Relaxed structures from a DFT study of the reaction Ta(NMe2)5 → Ta(NMe2)4* + NMe2* (dissociative adsorption) on bare Al(111)

They can include metastable forms and reference structures, such as a clean host or a free molecule. Learned potentials proposed many of the starting structures, and made any amorphous part.

A slab (Al64C10H30N5Ta), relaxed in r2SCAN+rVV10 with the first 32 atoms held:
110
Lattice="11.281 0 0 -5.6405 9.7696 0 0 0 30" pbc="T T F"
Al 0 1.628 6
Al 2.82 1.628 6
Al 5.641 1.628 6
Al 8.461 1.628 6
Al -1.41 4.071 6
Al 1.41 4.071 6
Al 4.23 4.071 6
Al 7.051 4.071 6
Al -2.82 6.513 6
Al 0 6.513 6
Al 2.82 6.513 6
Al 5.641 6.513 6
Al -4.23 8.956 6
Al -1.41 8.956 6
Al 1.41 8.956 6
Al 4.23 8.956 6
Al 1.41 0.814 8.303
Al 4.23 0.814 8.303
Al 7.051 0.814 8.303
Al 9.871 0.814 8.303
Al 0 3.257 8.303
Al 2.82 3.257 8.303
Al 5.64 3.257 8.303
Al 8.461 3.257 8.303
Al -1.41 5.699 8.303
Al 1.41 5.699 8.303
Al 4.23 5.699 8.303
Al 7.051 5.699 8.303
Al -2.82 8.141 8.303
Al 0 8.141 8.303
Al 2.82 8.141 8.303
Al 5.641 8.141 8.303
Al 0.006 0.001 10.593
Al 2.815 0.024 10.608
Al 8.457 0.005 10.583
Al -1.407 2.445 10.592
Al 1.431 2.428 10.59
Al 4.207 2.426 10.575
Al 7.057 2.445 10.581
Al -2.816 4.882 10.589
Al -0.007 4.887 10.587
Al 2.818 4.89 10.581
Al 5.647 4.885 10.583
Al -4.231 7.328 10.586
Al -1.408 7.327 10.581
Al 1.408 7.328 10.597
Al 4.234 7.32 10.583
Al 0.003 9.765 10.591
Al 4.211 4.036 12.85
Al 0.048 1.635 12.899
Al 5.615 1.628 12.851
Al 8.463 1.632 12.901
Al 1.421 4.044 12.855
Al -1.407 4.07 12.918
Al 7.052 4.072 12.9
Al -2.814 6.51 12.87
Al 0.002 6.513 12.907
Al 2.821 6.512 12.911
Al 5.637 6.504 12.904
Al 4.225 8.948 12.851
Al -4.212 8.973 12.923
Al -1.431 8.997 12.888
Al 1.412 8.956 12.923
Al 2.798 1.581 13.795
H 10.041 0.521 15.429
H 4.777 2.983 15.465
H -1.452 7.877 15.509
H 2.799 4.022 15.636
H -3.744 6.914 15.662
N 2.971 1.9 15.814
H 1.259 3.167 15.769
H 5.025 1.298 15.893
H 5.513 9.012 15.885
C 4.401 2.169 16.098
C 2.289 3.18 16.122
C 10.574 0.08 16.28
H -0.959 2.768 16.344
C -1.59 8.356 16.488
H -1.051 9.301 16.456
C -3.723 7.289 16.694
N -3.003 8.549 16.767
N 0.154 1.078 16.898
H 6.535 7.405 17.047
H 4.189 9.463 16.989
H 4.529 2.476 17.139
H 2.307 3.381 17.205
H -1.129 7.71 17.249
C -0.591 2.27 17.252
H -3.222 6.534 17.315
Ta 1.942 0.477 17.436
H 0.027 2.982 17.8
H 9.815 2.021 17.867
H 4.945 0.42 18.403
N 3.114 1.393 18.76
H 10.379 0.298 18.981
N -4.61 9.246 18.962
C 4.455 1.03 19.162
H 5.08 1.919 19.322
H -2.81 8.224 19.365
H 1.398 2.372 19.491
C 5.355 9.371 19.542
H 4.834 8.402 19.575
C 2.433 2.165 19.777
C -3.8 8.379 19.798
H 2.927 3.134 19.936
H 7.009 7.393 19.918
H 4.446 0.459 20.102
H 5.408 9.733 20.582
H 2.404 1.631 20.738
H -3.667 8.795 20.808

A slab (Al64C10H30N5Ta), relaxed in r2SCAN+rVV10 with the first 32 atoms held:
110
Lattice="11.281 0 0 -5.6405 9.7696 0 0 0 30" pbc="T T F"
Al 0 1.628 6
Al 2.82 1.628 6
Al 5.641 1.628 6
Al 8.461 1.628 6
Al -1.41 4.071 6
Al 1.41 4.071 6
Al 4.23 4.071 6
Al 7.051 4.071 6
Al -2.82 6.513 6
Al 0 6.513 6
Al 2.82 6.513 6
Al 5.641 6.513 6
Al -4.23 8.956 6
Al -1.41 8.956 6
Al 1.41 8.956 6
Al 4.23 8.956 6
Al 1.41 0.814 8.303
Al 4.23 0.814 8.303
Al 7.051 0.814 8.303
Al 9.871 0.814 8.303
Al 0 3.257 8.303
Al 2.82 3.257 8.303
Al 5.64 3.257 8.303
Al 8.461 3.257 8.303
Al -1.41 5.699 8.303
Al 1.41 5.699 8.303
Al 4.23 5.699 8.303
Al 7.051 5.699 8.303
Al -2.82 8.141 8.303
Al 0 8.141 8.303
Al 2.82 8.141 8.303
Al 5.641 8.141 8.303
Al 8.46 0.001 10.592
Al 1.41 2.443 10.576
Al 4.232 2.442 10.577
Al 7.055 2.443 10.587
Al 9.866 2.444 10.585
Al -2.82 4.886 10.593
Al -0.003 4.888 10.585
Al 2.82 4.889 10.579
Al 5.642 4.886 10.584
Al -1.409 7.324 10.586
Al 1.41 7.328 10.592
Al 4.23 7.326 10.591
Al 7.05 7.323 10.589
Al -2.819 9.768 10.577
Al 0.005 9.766 10.58
Al 5.637 9.766 10.574
Al 0 1.632 12.871
Al 2.817 1.627 12.894
Al 5.646 1.622 12.882
Al 8.463 1.631 12.919
Al -1.412 4.074 12.909
Al 1.409 4.069 12.883
Al 4.228 4.071 12.881
Al 7.049 4.069 12.904
Al -2.823 6.514 12.914
Al 0.001 6.515 12.91
Al 2.82 6.512 12.912
Al 5.638 6.515 12.914
Al -4.232 8.955 12.883
Al -1.409 8.952 12.886
Al 1.413 8.955 12.916
Al 4.229 8.956 12.901
H 4.609 3.915 15.643
H 0.225 0.025 15.707
H -1.454 9.197 15.748
H 0.697 4.467 15.802
H 0.169 1.784 15.933
H 4.694 2.156 15.853
H 2.42 4.539 16.21
H -3.169 9.149 16.195
C 0.043 0.828 16.446
C 4.835 3.108 16.369
H 5.903 3.216 16.619
C 1.417 4.561 16.634
C -2.158 9.118 16.597
H 10.268 0.734 16.748
H -1.985 8.128 17.047
H 5.784 0.472 17.125
H 1.245 5.554 17.079
H -0.863 3.45 17.251
N 3.701 0.415 17.548
N 3.997 3.19 17.534
N 0.935 0.728 17.571
N 1.234 3.502 17.6
H 4.044 5.314 17.597
H -4.769 8.373 17.6
C 5.091 0.393 17.976
Ta 2.474 1.955 18.086
C -0.14 3.523 18.077
C 4.22 4.436 18.239
C -4.902 9.24 18.266
H -0.323 9.213 18.484
H -0.346 4.47 18.598
H 5.259 4.499 18.594
H 5.303 1.212 18.665
H 5.36 9.179 18.674
H -0.329 2.701 18.768
H 3.561 4.522 19.104
H -4.198 9.133 19.093
N 2.507 1.945 20.066
H 3.538 0.12 20.241
H 1.484 3.768 20.291
C 3.104 0.895 20.872
C 1.927 2.982 20.9
H 2.354 0.428 21.524
H 3.897 1.298 21.517
H 2.69 3.436 21.548
H 1.144 2.569 21.553

A slab (Al64C10H30N5Ta), relaxed in r2SCAN+rVV10 with the first 32 atoms held:
110
Lattice="11.281 0 0 -5.6405 9.7696 0 0 0 30" pbc="T T F"
Al 0 1.628 6
Al 2.82 1.628 6
Al 5.64 1.628 6
Al 8.461 1.628 6
Al -1.41 4.071 6
Al 1.41 4.071 6
Al 4.23 4.071 6
Al 7.051 4.071 6
Al -2.82 6.513 6
Al 0 6.513 6
Al 2.82 6.513 6
Al 5.64 6.513 6
Al -4.23 8.956 6
Al -1.41 8.956 6
Al 1.41 8.956 6
Al 4.23 8.956 6
Al 1.41 0.814 8.303
Al 4.23 0.814 8.303
Al 7.051 0.814 8.303
Al 9.871 0.814 8.303
Al 0 3.257 8.303
Al 2.82 3.257 8.303
Al 5.64 3.257 8.303
Al 8.461 3.257 8.303
Al -1.41 5.699 8.303
Al 1.41 5.699 8.303
Al 4.23 5.699 8.303
Al 7.051 5.699 8.303
Al -2.82 8.141 8.303
Al 0 8.141 8.303
Al 2.82 8.141 8.303
Al 5.64 8.141 8.303
Al 2.82 0.001 10.576
Al 8.461 0.002 10.593
Al 11.277 -0.001 10.58
Al 1.41 2.441 10.579
Al 4.231 2.441 10.58
Al 7.054 2.442 10.589
Al 9.867 2.442 10.588
Al -0.003 4.886 10.581
Al 2.821 4.89 10.576
Al 5.644 4.887 10.584
Al 8.459 4.885 10.593
Al -1.411 7.323 10.583
Al 1.412 7.327 10.591
Al 4.231 7.327 10.592
Al 7.05 7.324 10.587
Al 0.004 9.768 10.577
Al -0.002 1.631 12.888
Al 2.819 1.628 12.906
Al 5.643 1.626 12.887
Al 8.461 1.629 12.921
Al -1.414 4.072 12.903
Al 1.412 4.071 12.874
Al 4.229 4.072 12.878
Al 7.049 4.07 12.909
Al -2.822 6.514 12.911
Al -0.001 6.513 12.906
Al 2.82 6.513 12.913
Al 5.638 6.513 12.913
Al -4.23 8.955 12.881
Al -1.411 8.955 12.874
Al 1.413 8.955 12.906
Al 4.23 8.956 12.907
H 0.697 3.871 15.575
H -0.884 9.165 15.556
H 4.884 2.566 15.833
H 0.573 0.679 15.851
H 4.454 4.285 15.859
H -4.636 8.731 15.883
H 2.312 4.22 16.216
H -2.489 8.806 16.216
C 4.832 3.447 16.474
C 1.286 4.001 16.501
C -1.461 9.029 16.489
C -5.009 9.571 16.497
H 6.244 0.829 16.633
H -0.777 2.429 16.657
H 5.858 3.724 16.766
H 5.249 9.295 16.8
H 0.865 4.882 17.008
H -1.027 8.147 16.986
N 4.271 0.44 17.322
N 1.201 2.817 17.331
N 1.48 0.055 17.633
C 5.68 0.705 17.571
C -0.207 2.552 17.591
N 3.993 3.201 17.619
H 3.505 5.251 17.894
H -3.662 7.777 17.91
Ta 2.737 1.629 17.972
H -0.657 3.401 18.126
H 0.495 9.625 18.101
H 5.814 1.604 18.17
H -0.337 1.653 18.19
C 3.915 4.392 18.447
C -4.07 8.636 18.464
H 4.916 4.685 18.797
H 6.214 8.34 18.825
H 3.282 4.22 19.318
H -3.43 8.813 19.329
N 2.745 1.632 19.943
H 4.742 1.006 20.112
H 0.75 2.259 20.129
C 3.903 1.294 20.745
C 1.594 1.97 20.754
H 3.683 0.454 21.419
H 1.285 1.118 21.376
H 4.215 2.145 21.366
H 1.82 2.808 21.428

A slab (Al64C10H30N5Ta), relaxed in r2SCAN+rVV10 with the first 32 atoms held:
110
Lattice="11.281 0 0 -5.6405 9.7696 0 0 0 30" pbc="T T F"
Al 0 1.628 6
Al 2.82 1.628 6
Al 5.641 1.628 6
Al 8.461 1.628 6
Al -1.41 4.071 6
Al 1.41 4.071 6
Al 4.23 4.071 6
Al 7.051 4.071 6
Al -2.82 6.513 6
Al 0 6.513 6
Al 2.82 6.513 6
Al 5.641 6.513 6
Al -4.23 8.956 6
Al -1.41 8.956 6
Al 1.41 8.956 6
Al 4.23 8.956 6
Al 1.41 0.814 8.303
Al 4.23 0.814 8.303
Al 7.051 0.814 8.303
Al 9.871 0.814 8.303
Al 0 3.257 8.303
Al 2.82 3.257 8.303
Al 5.64 3.257 8.303
Al 8.461 3.257 8.303
Al -1.41 5.699 8.303
Al 1.41 5.699 8.303
Al 4.23 5.699 8.303
Al 7.051 5.699 8.303
Al -2.82 8.141 8.303
Al 0 8.141 8.303
Al 2.82 8.141 8.303
Al 5.641 8.141 8.303
Al 2.82 0.029 10.599
Al -1.407 2.44 10.578
Al 1.435 2.424 10.604
Al 4.207 2.428 10.596
Al 7.055 2.453 10.59
Al 0 4.889 10.575
Al 2.82 4.891 10.585
Al 5.649 4.884 10.585
Al 8.454 4.887 10.585
Al -4.226 7.329 10.583
Al -1.41 7.326 10.59
Al 1.408 7.326 10.597
Al 4.225 7.328 10.588
Al 0.005 9.768 10.585
Al 2.819 9.769 10.586
Al 5.634 9.767 10.593
Al -1.409 4.072 12.844
Al 0.01 1.626 12.895
Al 5.635 1.635 12.869
Al 8.462 1.636 12.885
Al 1.42 4.062 12.867
Al 4.223 4.062 12.863
Al 7.054 4.078 12.936
Al -2.818 6.517 12.895
Al 0 6.515 12.913
Al 2.818 6.516 12.92
Al 5.637 6.518 12.87
Al -4.226 8.972 12.882
Al -1.411 8.978 12.878
Al 1.416 8.953 12.905
Al 4.224 8.952 12.917
Al 2.856 1.656 13.59
N 2.803 1.641 15.467
H 6.236 0.678 15.591
H -2.349 4.542 15.627
H 4.566 5.141 15.591
H 8.657 0.582 15.671
H 1.982 3.56 15.698
H 6.371 6.782 15.694
H -2.097 9.457 15.691
H -0.694 4.121 16.058
C 2.873 0.394 16.191
C 1.998 2.586 16.199
H 0.944 2.257 16.311
H -1.31 5.782 16.325
H -3.753 9.666 16.286
C -1.556 4.715 16.384
C 6.216 1.114 16.599
H 5.342 1.77 16.64
H 4.598 3.716 16.627
C 4.82 4.786 16.598
C 8.628 0.991 16.69
C 6.562 6.459 16.726
H 9.546 1.557 16.854
N 7.453 1.833 16.866
N 6.22 5.053 16.894
H -3.664 6.638 16.945
H 3.249 0.551 17.218
H 2.389 2.737 17.222
H 6.084 0.301 17.325
H 4.173 5.301 17.32
H 8.599 0.145 17.391
H 5.954 7.082 17.395
Ta 7.461 3.675 17.497
N -2.015 4.327 17.715
H -0.152 3.887 18.57
C -1.045 4.493 18.769
H -0.727 5.54 18.844
N 6.837 3.393 19.339
H 7.466 1.391 19.475
H 6.032 5.324 19.556
H -1.474 4.187 19.723
C 6.971 2.149 20.08
C 6.15 4.404 20.127
H 5.986 1.769 20.38
H 5.155 4.05 20.427
H 7.559 2.303 20.994
H 6.711 4.632 21.042

A slab (Al64C10H30N5Ta), relaxed in r2SCAN+rVV10 with the first 32 atoms held:
110
Lattice="11.281 0 0 -5.6405 9.7696 0 0 0 30" pbc="T T F"
Al 0 1.628 6
Al 2.82 1.628 6
Al 5.641 1.628 6
Al 8.461 1.628 6
Al -1.41 4.071 6
Al 1.41 4.071 6
Al 4.23 4.071 6
Al 7.051 4.071 6
Al -2.82 6.513 6
Al 0 6.513 6
Al 2.82 6.513 6
Al 5.641 6.513 6
Al -4.23 8.956 6
Al -1.41 8.956 6
Al 1.41 8.956 6
Al 4.23 8.956 6
Al 1.41 0.814 8.303
Al 4.23 0.814 8.303
Al 7.051 0.814 8.303
Al 9.871 0.814 8.303
Al 0 3.257 8.303
Al 2.82 3.257 8.303
Al 5.64 3.257 8.303
Al 8.461 3.257 8.303
Al -1.41 5.699 8.303
Al 1.41 5.699 8.303
Al 4.23 5.699 8.303
Al 7.051 5.699 8.303
Al -2.82 8.141 8.303
Al 0 8.141 8.303
Al 2.82 8.141 8.303
Al 5.641 8.141 8.303
Al 2.826 0.026 10.601
Al 8.461 0.003 10.59
Al 11.277 0 10.584
Al 1.438 2.425 10.601
Al 4.206 2.432 10.592
Al 7.053 2.446 10.593
Al 9.867 2.447 10.59
Al -0.005 4.881 10.583
Al 2.821 4.891 10.58
Al 5.645 4.886 10.594
Al 8.459 4.881 10.586
Al -1.412 7.326 10.581
Al 1.41 7.33 10.582
Al 4.236 7.328 10.591
Al 7.049 7.323 10.582
Al 0.001 9.767 10.589
Al 0.005 1.629 12.869
Al 5.61 1.629 12.872
Al 8.455 1.627 12.914
Al -1.419 4.07 12.903
Al 1.416 4.058 12.868
Al 4.213 4.062 12.875
Al 7.044 4.069 12.918
Al -2.826 6.509 12.867
Al -0.009 6.513 12.877
Al 2.821 6.523 12.89
Al 5.638 6.515 12.921
Al 1.41 8.948 12.895
Al -4.227 8.967 12.87
Al -1.411 8.956 12.895
Al 4.23 8.954 12.905
Al 2.814 1.592 13.596
N 2.747 1.656 15.471
H 6.318 0.774 15.638
H -3.119 7.982 15.626
H 0.922 0.639 15.684
H 4.554 2.696 15.727
H -2.59 5.598 15.666
H 0.846 6.36 15.685
H 2.709 9.205 15.705
H 0.952 4.639 16.024
H 2.411 5.675 16.09
C 1.519 1.408 16.186
C 3.577 2.58 16.205
H 0.873 2.304 16.276
H 3.141 3.59 16.286
C 1.346 5.611 16.34
H 4.985 0.417 16.728
C 6.074 0.477 16.666
C -2.282 5.704 16.715
C -2.78 8.067 16.667
C 2.492 8.982 16.758
H -2.38 9.077 16.785
H -1.516 4.955 16.92
N -1.784 7.05 16.966
H 2.935 8.015 17.001
N 1.054 8.973 16.99
H 1.719 1.063 17.216
H 3.744 2.231 17.241
H -3.157 5.499 17.346
H -3.65 7.952 17.327
H 6.423 1.261 17.351
H 2.97 9.754 17.374
Ta -0.003 7.471 17.637
N 1.085 5.888 17.75
H 1.323 3.947 18.506
H 2.766 4.96 18.594
C 1.674 4.969 18.691
N -0.389 8.01 19.49
H -2.175 6.911 19.645
H 1.41 5.26 19.708
H 1.284 9.271 19.68
C -1.553 7.574 20.245
C 0.431 8.929 20.265
H 5.485 0.036 20.57
H -2.159 8.436 20.553
H -1.25 7.038 21.154
H 0.804 8.445 21.176

A slab (Al64C10H30N5Ta), relaxed in r2SCAN+rVV10 with the first 32 atoms held:
110
Lattice="11.281 0 0 -5.6405 9.7696 0 0 0 30" pbc="T T F"
Al 0 1.628 6
Al 2.82 1.628 6
Al 5.64 1.628 6
Al 8.461 1.628 6
Al -1.41 4.071 6
Al 1.41 4.071 6
Al 4.23 4.071 6
Al 7.051 4.071 6
Al -2.82 6.513 6
Al 0 6.513 6
Al 2.82 6.513 6
Al 5.64 6.513 6
Al -4.23 8.956 6
Al -1.41 8.956 6
Al 1.41 8.956 6
Al 4.23 8.956 6
Al 1.41 0.814 8.303
Al 4.23 0.814 8.303
Al 7.051 0.814 8.303
Al 9.871 0.814 8.303
Al 0 3.257 8.303
Al 2.82 3.257 8.303
Al 5.64 3.257 8.303
Al 8.461 3.257 8.303
Al -1.41 5.699 8.303
Al 1.41 5.699 8.303
Al 4.23 5.699 8.303
Al 7.051 5.699 8.303
Al -2.82 8.141 8.303
Al 0 8.141 8.303
Al 2.82 8.141 8.303
Al 5.64 8.141 8.303
Al 2.821 0.022 10.601
Al 8.46 0.003 10.588
Al 1.439 2.427 10.597
Al 4.204 2.426 10.598
Al 9.867 2.447 10.57
Al 7.052 2.451 10.587
Al -2.826 4.904 10.625
Al -0.005 4.883 10.569
Al 2.82 4.893 10.579
Al 5.65 4.876 10.572
Al -4.206 7.317 10.6
Al -1.43 7.313 10.611
Al 1.407 7.333 10.577
Al 4.229 7.334 10.571
Al 0.001 9.765 10.581
Al 5.638 9.765 10.581
Al 5.646 6.512 12.829
Al 0.012 1.62 12.852
Al 5.627 1.621 12.865
Al 8.458 1.626 12.89
Al -1.409 4.072 12.862
Al 1.416 4.072 12.865
Al 4.225 4.071 12.862
Al 7.055 4.068 12.928
Al 0.003 6.511 12.861
Al 2.823 6.525 12.889
Al -4.223 8.958 12.875
Al -1.416 8.958 12.876
Al 1.416 8.956 12.896
Al 4.224 8.956 12.896
Al -2.814 6.493 13.113
Al 2.817 1.598 13.548
N 2.809 1.723 15.416
H 4.897 6.8 15.51
H 0.719 1.728 15.638
H 4.894 1.836 15.648
H 0.754 6.711 15.589
H -1.05 3.901 15.719
H 5.943 8.924 15.719
H -0.153 9.002 15.745
H 9.048 2.612 15.829
H 5.715 5.331 16.033
C 1.616 2.117 16.129
C 3.976 2.178 16.136
H 1.502 3.218 16.193
H 4.034 3.282 16.203
C 5.518 6.369 16.306
H -1.798 9.245 16.311
C -1.781 3.442 16.386
N 6.749 7.126 16.439
C 0.179 6.531 16.509
N -1.071 7.269 16.489
C -0.873 8.704 16.519
H 0.012 5.454 16.586
C -4.758 8.552 16.573
H -3.817 9.107 16.586
Ta -2.769 6.344 16.709
N 8.477 4.389 16.786
H 6.878 3.03 16.931
H 1.627 1.739 17.165
H 3.979 1.795 17.171
H 4.928 6.394 17.236
H -1.257 3.03 17.261
H 0.797 6.841 17.363
H 5.97 8.777 17.496
H -0.481 9.02 17.496
C 7.426 3.744 17.559
H 6.708 4.47 17.944
H 7.849 3.203 18.415
N -2.842 6.783 18.666
H -0.753 6.825 18.944
H 6.343 6.826 18.857
C -1.672 6.817 19.526
C 7.237 6.808 19.477
H 7.176 5.931 20.138
H -4.055 7.698 20.122
H -1.642 5.947 20.198
H -1.685 7.715 20.159

A slab (Al64C10H30N5Ta), relaxed in r2SCAN+rVV10 with the first 32 atoms held:
110
Lattice="11.281 0 0 -5.6405 9.7696 0 0 0 30" pbc="T T F"
Al 0 1.628 6
Al 2.82 1.628 6
Al 5.641 1.628 6
Al 8.461 1.628 6
Al -1.41 4.071 6
Al 1.41 4.071 6
Al 4.23 4.071 6
Al 7.051 4.071 6
Al -2.82 6.513 6
Al 0 6.513 6
Al 2.82 6.513 6
Al 5.641 6.513 6
Al -4.23 8.956 6
Al -1.41 8.956 6
Al 1.41 8.956 6
Al 4.23 8.956 6
Al 1.41 0.814 8.303
Al 4.23 0.814 8.303
Al 7.051 0.814 8.303
Al 9.871 0.814 8.303
Al 0 3.257 8.303
Al 2.82 3.257 8.303
Al 5.64 3.257 8.303
Al 8.461 3.257 8.303
Al -1.41 5.699 8.303
Al 1.41 5.699 8.303
Al 4.23 5.699 8.303
Al 7.051 5.699 8.303
Al -2.82 8.141 8.303
Al 0 8.141 8.303
Al 2.82 8.141 8.303
Al 5.641 8.141 8.303
Al 2.818 0.025 10.591
Al 5.638 0.005 10.596
Al 8.464 0.002 10.588
Al -1.413 2.446 10.58
Al 1.436 2.428 10.569
Al 4.212 2.426 10.609
Al 7.05 2.441 10.583
Al -2.82 4.89 10.591
Al -0.007 4.888 10.572
Al 2.827 4.891 10.588
Al 5.641 4.887 10.586
Al -1.415 7.329 10.583
Al 1.411 7.326 10.585
Al 4.234 7.324 10.6
Al 7.051 7.32 10.594
Al 5.637 9.763 10.585
Al 1.422 4.047 12.83
Al 0.041 1.631 12.851
Al 5.611 1.634 12.927
Al 8.475 1.627 12.891
Al 4.205 4.034 12.895
Al -1.411 4.071 12.898
Al 7.054 4.072 12.872
Al -2.818 6.515 12.916
Al 0 6.511 12.878
Al 2.819 6.514 12.923
Al 5.642 6.509 12.92
Al -4.213 8.978 12.874
Al -1.447 9.001 12.886
Al 1.417 8.959 12.878
Al 4.232 8.953 12.914
Al 2.857 1.634 13.798
H -0.455 7.975 15.45
H 0.861 3.055 15.459
H 5.572 4.213 15.527
H 0.539 0.855 15.645
H 7.309 2.485 15.637
N 2.486 1.72 15.817
H 2.379 3.857 15.835
H -3.79 9.457 15.802
H 0.384 9.459 15.862
C 1.501 0.661 16.139
C 1.766 2.989 16.078
C -0.206 8.642 16.283
H -2.653 7.518 16.384
C 5.218 3.896 16.517
H 4.147 4.09 16.547
C 6.948 2.247 16.645
N 5.518 2.491 16.741
H 7.185 1.208 16.864
N -1.424 9.135 16.908
H 0.417 8.084 16.995
H 1.449 3.038 17.122
H 1.302 0.629 17.222
H 5.713 4.523 17.273
C -2.301 8.042 17.283
Ta 4.175 1.254 17.434
H 7.487 2.885 17.359
H -3.175 8.398 17.829
H -1.774 7.309 17.908
H 3.17 4.09 18.428
N 2.914 2.029 18.768
N 5.446 0.752 18.95
H -0.316 8.427 18.988
C 2.783 3.408 19.184
H 5.795 2.796 19.337
H 1.731 3.673 19.358
H 2.614 0.073 19.496
C 0.132 9.246 19.542
H 1.22 9.083 19.575
C 2.45 1.114 19.79
C 5.99 1.816 19.775
H 7.079 1.711 19.892
H 1.373 1.236 19.971
H 3.329 3.593 20.12
H -0.227 9.184 20.582
H 2.979 1.269 20.742
H 5.558 1.805 20.788

A slab (Al64C10H30N5Ta), relaxed in r2SCAN+rVV10 with the first 32 atoms held:
110
Lattice="11.281 0 0 -5.6405 9.7696 0 0 0 30" pbc="T T F"
Al 0 1.628 6
Al 2.82 1.628 6
Al 5.641 1.628 6
Al 8.461 1.628 6
Al -1.41 4.071 6
Al 1.41 4.071 6
Al 4.23 4.071 6
Al 7.051 4.071 6
Al -2.82 6.513 6
Al 0 6.513 6
Al 2.82 6.513 6
Al 5.641 6.513 6
Al -4.23 8.956 6
Al -1.41 8.956 6
Al 1.41 8.956 6
Al 4.23 8.956 6
Al 1.41 0.814 8.303
Al 4.23 0.814 8.303
Al 7.051 0.814 8.303
Al 9.871 0.814 8.303
Al 0 3.257 8.303
Al 2.82 3.257 8.303
Al 5.64 3.257 8.303
Al 8.461 3.257 8.303
Al -1.41 5.699 8.303
Al 1.41 5.699 8.303
Al 4.23 5.699 8.303
Al 7.051 5.699 8.303
Al -2.82 8.141 8.303
Al 0 8.141 8.303
Al 2.82 8.141 8.303
Al 5.641 8.141 8.303
Al 2.826 0.027 10.582
Al 1.436 2.433 10.578
Al 4.205 2.435 10.607
Al 7.047 2.444 10.575
Al -1.415 2.451 10.572
Al -2.818 4.885 10.593
Al 0 4.887 10.595
Al 2.822 4.883 10.601
Al 5.639 4.884 10.587
Al -4.225 7.322 10.579
Al -1.407 7.321 10.59
Al 1.404 7.324 10.597
Al 4.232 7.325 10.587
Al 0 9.766 10.595
Al 2.816 9.767 10.587
Al 5.635 9.764 10.574
Al 0.029 1.63 12.824
Al -4.21 8.989 12.847
Al 5.585 1.625 12.882
Al 8.468 1.63 12.868
Al 1.429 4.028 12.894
Al 4.22 4.038 12.925
Al -1.408 4.07 12.91
Al 7.051 4.071 12.884
Al -2.816 6.513 12.906
Al 0.005 6.507 12.928
Al 2.825 6.518 12.892
Al 5.651 6.523 12.885
Al -1.422 8.974 12.883
Al 1.411 8.954 12.914
Al 4.23 8.956 12.908
Al 2.848 1.65 13.796
H 6.969 1.323 15.425
H 0.484 0.974 15.464
H 2.514 5.312 15.542
H -3.657 9.119 15.627
H 4.988 5.601 15.654
N 2.543 1.404 15.81
H 0.813 2.665 15.816
H -1.924 9.397 15.79
H 6.341 2.897 15.88
C 1.105 1.646 16.073
C -2.9 9.739 16.126
C 6.61 1.915 16.276
H 0.32 9.069 16.317
C 2.555 4.864 16.544
H 1.739 4.145 16.604
C 4.922 5.204 16.675
N 3.845 4.235 16.775
N 5.468 1.257 16.892
H 5.878 4.755 16.94
H 7.44 2.033 16.985
H 0.869 1.444 17.12
H -3.006 9.559 17.207
C 0.136 9.65 17.232
H 2.377 5.659 17.283
Ta 3.975 2.404 17.44
H 4.733 6.047 17.353
H -0.683 9.176 17.773
H 1.044 9.59 17.848
H 1.141 3.393 18.48
N 2.585 1.889 18.772
H 6.719 1.646 18.975
N 5.171 3.064 18.954
C 1.434 2.645 19.216
H 0.568 1.989 19.382
H 3.806 4.619 19.362
H 3.927 0.414 19.457
C 6.371 2.509 19.535
H 7.185 3.25 19.564
C 3.017 0.933 19.771
C 4.693 4.15 19.791
H 2.249 0.167 19.943
H 5.461 4.928 19.91
H 1.642 3.164 20.163
H 6.202 2.188 20.575
H 3.237 1.423 20.73
H 4.435 3.799 20.802
